Compound & Space group & System & Theory & Remark & Result \\
\hline
single Al atom adsorbed on Au(100) & - & - & r²SCAN+rVV10 & - & nearest Au neighbor distance in the transition-state geometry of the most favorable hop 2.41 Å; height above the topmost atom of the clean surface at the saddle point of the lowest-barrier hop 1.80 Å; q_Bader(TS), lowest-barrier hop 1.19 e; adatom local spin magnetic moment, magnitude, by Hirshfeld analysis at the saddle of the minimum-barrier hop 0.00 Bohr magnetons \\
Ru(acac)2(CO)2 adsorbed on Ru(0001) precovered with 5.7 CO per nm² & - & 1.59 nm² cell, acac: acetylacetonate & rev-vdW-DF2 & - & longest Ru-O bond length in the adsorbate 2.17 Å; longest C-O bond length in the adsorbate 1.35 Å; longest Ru-C bond length in the adsorbate 2.09 Å \\
monoclinic HfO2 & - & carbon at the oxygen position paired with tin at the hafnium position, q = +1, S = 1/2, 3-fold coordinated O site with a mean Hf–O distance of 2.08 Å, approximate C1 symmetry & r²SCAN on HSE06 geometries & this charge is never the stable one & spin population summed over all C atoms 0.68 electrons; spin population summed over all Hf atoms 0.10 electrons; spin population summed over all O atoms 0.22 electrons; spin population summed over all Sn atoms -0.01 electrons \\
F-decorated N dangling bond at an Si–N–Si site close to the Si3N4-on-Si(001) interface & - & a-Si3N4 side of interface 1, d = 4.4 Å & hybrid DFT (HSE06) & one site in one model; the site was built around H, so may be tight; a lower structure may be missing; not checked against measurements & energy gain on capture of a free F atom (positive if bound) without change of the charge state 0 2.25 eV; F detachment energy to a free atom (electron chemical potential at the Si valence band top, positive if bound) 2.15 eV; binding energy relative to an isolated F atom with the Fermi level at Si midgap (positive = bound) 1.59 eV; energy required to remove F as a free atom with EF at the bottom of the Si conduction band 1.03 eV \\
wurtzite AlN & - & gallium at the aluminum position paired with a vacant aluminum site, overall spin moment 2 μB when the defect charge is +1, 3 μB when it is 0 & DD-r²SCAN + one-dimensional multiphonon theory with HSE06 coupling & may be a broken-symmetry spin state; the carrier changes its orbital on the way; such values missed their lab check badly, and real capture can be far faster & direct MPE hole capture cross section at 300 K (initial charge 0) 1.3e-17 cm² \\
Cu substituting for Ni at the NiAl(110)/Ta-terminated WC-type TaN(0001) coincidence interface & - & energetically preferred site, 1.51 nm² of interface per solute atom, 13:20 surface cells matched at 16.1°, mismatch strain of 1.5% and -0.6% taken up by TaN & DFT (r2SCAN) & an idealized interface, with no sites tried inside the TaN & nearest Al neighbour distance from the Cu solute 2.48 Å; nearest Ni neighbour distance from the Cu solute 2.50 Å; nearest Ta neighbour distance from the Cu solute 2.74 Å; μ_Hirshfeld(Cu solute) 0.00 Bohr magnetons; volume of the Voronoi polyhedron around the Cu solute 13.3 Å³ \\
the gas-phase protolysis Ir(EtCp)(CO)2 + HCOOH → Ir(HCOO)(CO)2 + EtCpH & - & EtCpH: 1-ethylcyclopentadiene & transition-state theory with Eckart tunneling on r²SCAN-D4//ωB97X-D3(BJ) & the same calculation in ωB97M-V missed its lab check on rates; part of the path wasn't followed, so the barrier may be higher & log₁₀[k∞(100 °C)/(cm³ molec⁻¹ s⁻¹)] -23.7; log₁₀[k∞(200 °C)/(cm³ molec⁻¹ s⁻¹)] -21.9; log₁₀[k∞(300 °C)/(cm³ molec⁻¹ s⁻¹)] -20.7; log₁₀[k∞(400 °C)/(cm³ molec⁻¹ s⁻¹)] -19.9 \\
beryllium-doped ZrO2 in the polar Pca2_1 phase, Be on 3.12% of cation sites with compensating V_O on 1.56% of O sites & - & (111) film, -2% biaxial strain, Zr31BeO63 SQS cell, homogeneous polarization switching via the tetragonal phase & HSE06 on r²SCAN+rVV10 geometries & - & computed band gap Eg (at the transition state) 5.5 eV \\
zinc-blende GaAs & F-43m & Sn on Ga's site next to a vacancy of Ga, charge 0, spin 1, about Cs symmetry & hybrid DFT (HSE06) & probably depends on the cell's size & spin population summed over all As atoms 1.74 electrons; spin population summed over all Ga atoms 0.26 electrons; spin population summed over all Sn atoms 0.01 electrons \\
tetragonal ZrO2 & - & cerium at the zirconium position & DFT (r2SCAN) & this charge state isn't settled & r_min(Ce–O), charge state q = +2 2.19 Å; cerium displacement from the lattice site in the +2 charge state 0.04 Å \\
a-InGaO (In:Ga = 2:1) & - & O atom (of a hydroxyl; neighbours In at 2.12 Å (which has 6 O), In at 2.17 Å (6 O), In at 2.34 Å (6 O); H at 0.998 Å; 1.0 Å from the defect) at interstitial H (charge +1; as a hydroxyl; nearest metals In at 2.4 Å, In at 2.4 Å, In at 2.7 Å, Ga at 2.7 Å and Ga at 2.9 Å), broadened by 1 eV, energy scale aligned to the experimental peak of ZnO & LAK with a full core hole on r²SCAN geometries & not checked against measurements; a learned potential made the glass & O K-edge XANES peak height (absolute cross section, peak 1 of 4) 0.76 Mb; σ_abs at O K-edge peak 2 of 4 1.16 Mb; O K-edge NEXAFS cross section at the 3rd of 4 maxima 1.12 Mb; maximum cross-section of the 4th of 4 peaks in the O K-edge absorption spectrum 0.42 Mb \\
Sb-doped 2H-MoSe2 (P63/mmc) with 1% of Se sites substituted (3.2×10²⁰ cm⁻³) & - & bulk layered compound, periodic impurities in the neutral charge state, lattice vectors from r2SCAN+rVV10 before doping, SOC off & r²SCAN on r²SCAN+rVV10 geometries & not checked against measurements & VBM shift upon doping, with host-core alignment 0.035 eV; unfolded weight at the valence band edge Ev 97 %; atom-projected weight of Sb at the valence band edge EV 1.9 %; conduction-band shift ΔEc relative to the undoped crystal, aligned at the host cores 0.009 eV; unfolded spectral weight of the conduction band minimum 99 %; Sb character of the CBM 0.2 % \\
14.9 F/nm² adsorbed on the initially bare 4H-SiC (11-20) surface & - & removal of one surface atom as SiF4(g), 1.07 nm² slab cell & RPBE//r²SCAN+rVV10 & not checked against measurements; a rebuilt layer, which a real surface needn't reach; an upper bound & E_removal (easiest site found, any ligands from the surface) 0.01 eV \\
O vacancy with added H near the interface of monoclinic HfO2(001) on amorphous SiO2 & - & 0.7 Å from interface 1, on the monoclinic HfO2 side & HISS & one site in one model; the defect moves or rebonds away from this site; the passivant doesn't stay bonded at the defect; includes a wider rearrangement of the stack; its depth differs with its charge; not checked against measurements & passivation reaction energy (negative if exothermic) exchanging atoms with H2 molecules (Fermi level at mid-gap of monoclinic HfO2) -0.53 eV \\
a single Cr adatom on Os(0001) & - & - & RPBE & the same calculation in r2SCAN+rVV10 missed its lab check on barriers; functionals disagree on its spin & activation energy for adatom hopping along the easiest direction 0.247 eV \\
a-InGaO (In:Ga = 3:1) & - & O atom (bonded to 4 In; 3.58 Å from the defect) at an O vacancy holding two H (charge +2; as one H on metal and a hydroxyl; the missing O was bonded to 4 In; nearest metals In at 2.2 Å, In at 2.2 Å, In at 2.2 Å, In at 2.7 Å and In at 3.8 Å) & DFT (r2SCAN) & such values missed their lab check; a learned potential made the glass & ¹⁷O quadrupolar coupling constant C_Q -0.97 MHz; EFG asymmetry parameter η 0.45 \\
Ti2CN & I41/amd & vacancy-mediated migration of hafnium, ordered compound, not a random alloy, X_Ti–V_Ti pair (X = migrating atom) & DFT (r2SCAN) & - & Bader charge of Hf in the lowest-energy configuration 2.14 e; magnetic moment of Hf in the lowest-energy state 0 Bohr magnetons; ΔV_rel (ground state) 3.3 Å³; minimum Hf-N distance in the ground state 2.14 Å; minimum Hf-C distance in the ground state 2.19 Å \\
amorphous In-Ga-Zn oxide (In:Ga:Zn = 2:1:2) & - & Zn atom (bonded to 4 O; 3.31 Å from the defect) at interstitial H (charge +1; as a hydroxyl; nearest metals Zn at 2.5 Å, Ga at 2.5 Å, Zn at 2.5 Å, In at 2.7 Å and In at 2.7 Å) & DFT (r2SCAN) & not checked against measurements; a learned potential made the glass; includes a lasting rearrangement of the glass; without the cell's charged background, about 0.2 eV higher per unit of positive charge; with the core hole its sign may differ & Zn 1s binding energy shift without final-state effects, relative to the Zn average in the defect-free film -0.18 eV; ΔEB(Zn 1s, initial state) with respect to the same site in the defect-free cell 0.09 eV \\
the reaction CH3C(C)C(C)CH3* → 2 CH3CC* on Ru/Si-terminated CsCl-type RuSi(110) precovered with 14.4 Si per nm² & - & 0.97 nm² cell & harmonic transition-state theory on RPBE//rev-vdW-DF2 & the surface itself rearranges; the layer rearranges into a higher form than its reference, and a lower one may exist; the barrier may be too low, as DFT didn't follow the whole path & log10 of the forward rate coefficient in s⁻¹ at 200 °C -16.3; log10 of the forward rate coefficient in s⁻¹ at 300 °C -10.5; log10 of the forward rate coefficient in s⁻¹ at 400 °C -6.4 \\
Ni(CO)4 on Ni-terminated δ-Ni2Si(100) (b < a < c setting) with 7.6 H nm⁻² preadsorbed & - & slab cell with a surface area of 1.05 nm² & RPBE//rev-vdW-DF2 & the same calculation in rev-vdW-DF2 missed its lab check on clean surfaces; the layer rearranges into a higher form than its reference, and a lower one may exist; an adsorbed state may be short-lived; it may split as it lands & adsorption energy E_ads (negative = bound) -0.70 eV; coverage-induced change in adsorption energy from the clean surface (positive if weaker) 0.29 eV \\
beta-Si3N4 & P63/m & B on Si's site next to C on Si's site, net spin 1 μB at charge 0 and 0 μB at charge -1, in a metastable form at charge -1 & DFT (r2SCAN) & the pair isn't bound at some charges; such barriers missed their lab check, and real ones can be far lower & classical electron capture barrier at charge 0 from the configuration coordinate diagram 2.41 eV \\
TiC & Fm-3m & sulfur in an interstitial position, S kicks out one C and occupies its site, S2 partial pressure of 1 bar, neglecting compound formation & DFT (r2SCAN) & not checked against measurements; the lowest interstitial has a host atom off its site, which may take a high barrier to reach; in the undisturbed crystal it would dissolve less, bind to vacancies much more strongly and perhaps move faster & log10 of the sulfur solubility (atoms per host atom) at 100 °C -38.0; log10 of the sulfur solubility (atoms per host atom) at 400 °C -22.9; log10 of the sulfur solubility (atoms per host atom) at 800 °C -15.8 \\
V2N & P-31m & vacancy-mediated migration of palladium, on the V sublattice, in a pair with one V vacancy & DFT (r2SCAN) & this method missed its lab check & Ea for diffusion at constant cv 2.28 eV \\
the reaction Al(CH3CH(CH2)CH3)Cl* → AlCl* + CH3CH(CH2)CH3* on Al/Ru-terminated RuAl(110) & - & - & rev-vdW-DF2 & this method puts whole depositions too far uphill & energy change of the surface reaction, each species adsorbed on its own -0.19 eV \\
bare diamond(100), with symmetric dimers (2×1) & - & Cl atom (bonded to Mo) of intact adsorbed MoO2Cl2, surface coverage 0.99 nm⁻² & r²SCAN ΔSCF on r²SCAN+rVV10 geometries & not checked against measurements; partly dissociated, with a bond stretched by over 18% & Cl 2p3/2 XPS chemical shift referenced to the Cl atom bonded to Mo in the free MoO2Cl2 molecule -3.02 eV; Cl 2p3/2 binding-energy shift excluding final-state relaxation, relative to Cl bound to Mo in gaseous MoO2Cl2 -1.45 eV; final-state contribution to the Cl 2p3/2 core-level shift relative to Cl bonded to Mo in gas-phase MoO2Cl2 -1.57 eV \\
amorphous multicomponent oxide with In, Ga and Zn cations in a mole ratio of 2:1:1 & - & In atom (bonded to 5 O; 3.78 Å from the defect) at an O vacancy with one H 3.1 Å away (charge -1; as H on metal; the missing O was bonded to 1 Ga and 2 Zn; the metals nearest to the vacant site are Zn at 1.6 Å, Ga at 1.6 Å, Zn at 2.2 Å, Zn at 2.6 Å and In at 3.3 Å) & DFT (r2SCAN) & not checked against measurements; a learned potential made the glass; the structure isn't a minimum in HSE06; it may ionize in a larger cell; metals trap two of the electrons, and in HSE06 such forms are almost never as stable as charge +1; without the cell's charged background, about 0.2 eV higher per unit of positive charge; with the core hole its sign may differ & In 1s binding energy shift without final-state effects, relative to the In average in the defect-free film 0.10 eV; ΔEB(In 1s, initial state) with respect to the same site in the defect-free cell 0.14 eV \\
SiH3(NMe2) adsorbed on fluorinated bixbyite Y2O3(111), with 9.3 F per nm² & - & coverage 0.52 per nm², intact & RPBE-D3//r²SCAN+rVV10 & not checked against measurements; one of several forms of this termination & adsorption energy (negative if bound) -0.58 eV \\
adlayer of ZrCp on Al-terminated D023-ZrAl3(110) & - & slab cell with a surface area of 2.45 nm² & rev-vdW-DF2 & - & work function at a coverage of 3.7 per nm² 3.81 eV; mean net charge per adsorbate from Bader analysis, coverage 3.7 per nm² 0.51 e; work function at a coverage of 4.1 per nm² 2.99 eV; mean net charge per adsorbate from Bader analysis, coverage 4.1 per nm² 0.37 e \\
amorphous SiO2 with 4.1 Si-CH3 per nm² & - & N atom (bonded to O and Si of the surface) of adsorbed atomic N, coverage 0.69 per nm² & r²SCAN ΔSCF on r²SCAN+rVV10 geometries & not checked against measurements; one small patch, and a learned potential made the glass; at best metastable, as a reacted form is lower; a bond of the surface opens; about the mean of a spin-split line & N 1s BE shift, initial-state part (reference: N bonded to 3 H in gas-phase NH3) 1.58 eV \\
a-InZnO (In:Zn = 5:1) & - & O atom (bonded to 4 In at 2.06 to 2.42 Å), quenched sample no. 6, free of defects & HSE06 on r²SCAN geometries & such values missed their lab check; a learned potential made the glass & ¹⁷O quadrupolar coupling constant C_Q 3.58 MHz \\
amorphous multicomponent oxide with In, Ga and Zn cations in a mole ratio of 2:3:1 & - & O atom (bonded to 1 In, 1 Ga and 1 Zn; 2.83 Å from the defect) at an O vacancy holding one H (charge +1; as H on metal; the missing O was bonded to 2 In and 1 Ga; nearest metals Ga at 1.9 Å, In at 1.9 Å, In at 2.5 Å, Ga at 2.9 Å and Zn at 3.0 Å) & LAK on r²SCAN geometries & such values missed their lab check; a learned potential made the glass & ¹⁷O quadrupolar coupling constant C_Q 5.45 MHz \\
otherwise H-terminated Si(110) & - & band of the Si-H stretch of SiH bonded to three Si (the lower in wavenumber of 2 such; one mode per cell) at the reacting site after the step GaCl3(g) → GaCl2* + Cl* (at two bonded surface atoms (bare Si and bare Si)), 1.3 nm² per periodic cell & DFT-PBEsol & not checked against measurements; the product may have lower forms & absolute IR intensity A per cell (E-field perpendicular to the surface) 4.8 km/mol \\